With RPBE, we obtain for HgZn2Se3 in Imm2 a harmonic mean of the directional hole effective masses of 0.149 m₀.
With MACE-MPA-0 (machine-learned potential), we obtain for a (110)-oriented surface of zincblende AlP (film 11.6 angstroms in thickness) an E_surf of 0.85 J m⁻².
With GGA-PBE, we obtain for a (010)-oriented surface of Li2TaNbO6 in Amm2 (film 13.1 angstroms in thickness) a calculated smallest direct gap of 3.395 eV.
Calculations on a (100)-oriented surface of Sr2LaTaAs4 in C2/m (film 21.4 angstroms in thickness) with GGA-PBE yield an E_surf of 1.07 J m⁻².
With GGA-PBE, we obtain for a (111) thin film of Ag (around 10 angstroms thick, outermost silver swapped out for gold) (remark: doubtful) a work function Φ of 5.10 eV.
With GGA-PBEsol, we obtain for the neutral V_Pt defect in MnPtFe6 in P4/mmm (periodic cell with 32 atoms) (remark: doubtful) a DOS within ~0.4 eV of E_F of 1.244 states/eV per atom, a DOS spin polarization near E_F of -7.23 %, a total spin moment per cell of 30.43 Bohr magnetons and a maximum site-projected spin moment of 2.390 Bohr magnetons.
With HSE, we obtain for cuprite (Cu2O) a calculated smallest direct gap of 2.124 eV. As measured, Cu2O (Pn-3m) has a band gap of 2.0 eV (cuprite).
Calculations on CuGaS2 in Cm (biaxially strained by -1% in the (10-10) plane) with GGA-PBEsol yield a DOS within ~0.4 eV of E_F of 0.176 states/eV per atom.
Calculations on Mg3ZnO4 in Pm-3m with rigid-ion Morse (force field) yield a mixing energy relative to ZnO and MgO in the Fm-3m structure of 2.530 meV atom⁻¹.
With r²SCAN, we obtain for SnPt2S2Se4 in C2 (remark: doubtful) a m_e* of 0.68 m₀.
Calculations on Sb4Se3Te3 in P-1 with rev-vdW-DF2 yield a lattice parameter along the a axis of 4.189 Å, a lattice constant b of 7.265 Å and a c-axis lattice parameter of 10.14 Å.
With GGA-PBEsol, we obtain for a (010)-oriented surface of Sc4AlN5 in Immm (film 4.4 angstroms in thickness) a calculated smallest direct gap of 0.726 eV.